Computed values

At the r²SCAN+rVV10 level, MgGa₂SnN₄ in #121 (remark: no self-trapped carrier was found) shows a hole self-trapping energy of 0.00 eV.

According to r2SCAN meta-GGA, Ga₂SnTe in #122 (remark: no self-trapped carrier was found) has a hole self-trapping energy of 0.00 eV.

At the r2SCAN meta-GGA level, Ca₃Al₂P₄ in #15 (remark: no self-trapped carrier was found) shows a hole self-trapping energy of 0.00 eV.

At the r2SCAN meta-GGA level, SrAs₂O₆ in #162 shows a hole self-trapping energy of 0.89 eV and a depth of the self-trapped hole's level of 2.20 eV.

At the r²SCAN+rVV10 level, Zn3TeS2 in Cc (remark: no self-trapped carrier was found) shows a hole self-trapping energy of 0.00 eV.

According to r²SCAN+rVV10, SbTe₂F₆ in #2 has a hole self-trapping energy of 0.428 eV and a depth of the self-trapped hole's level of 1.15 eV.

According to r2SCAN meta-GGA, tetragonal AIS (remark: no self-trapped carrier was found) has a hole self-trapping energy of 0.00 eV.

At the r2SCAN meta-GGA level, Ga2SiS in I-42d (remark: no self-trapped carrier was found) shows a hole self-trapping energy of 0.00 eV.